Computed values

When tetragonal CuAlTe2 (copper aluminum telluride) [No. 115] is calculated with r²SCAN, the ε∞ (r2SCAN) is 8.51.